{"formula": "KAg7Cd4Si4S16", "sg": "No. 1", "xc": "r2SCANh", "ΔHf [eV per atom]": -0.66}
{"formula": "Pd3Se4", "sg": "Cmcm", "xc": "r2SCAN", "ΔHf [eV per atom]": -0.31}
{"formula": "Sc4CuAg2", "sg": "I4/mmm", "xc": "r2SCAN", "ΔHf [eV per atom]": -0.22}
{"formula": "Pd5Be4Zn", "sg": "No. 123", "xc": "r2SCAN", "ΔHf [eV per atom]": -0.58}
{"formula": "Ta3Pd7Au2", "sg": "No. 139", "xc": "r2SCAN", "ΔHf [eV per atom]": -0.39}
{"formula": "ZnNiGeO4", "sg": "P4122", "xc": "HSE06", "ΔHf [eV per atom]": -1.68}
{"formula": "Na2In2SiS6", "sg": "No. 9", "xc": "r2SCAN", "ΔHf [eV per atom]": -1.03}
{"formula": "PrCuSe2", "sg": "No. 14", "xc": "r2SCAN", "ΔHf [eV per atom]": -1.45}